GeNiPtSi in Pm | MACE-MPA-0 (machine-learned potential) | G_Hill 60.06 GPa | E_VRH 159.2 GPa | Poisson's ratio from the Hill-averaged bulk and shear moduli 0.325 | polycrystalline longitudinal elastic wave velocity vl 4.775 km/s | aggregate shear-wave velocity VS 2.431 km/s | θD from elastic constants 332.7 K
GePbSi14 in P-42m | GFN1-xTB (tight binding) | G_Hill 39.16 GPa | E_VRH 100.4 GPa | elastic stiffness c11 114.8 GPa | elastic stiffness c12 56.95 GPa | elastic stiffness c13 57.45 GPa | elastic stiffness c33 116.1 GPa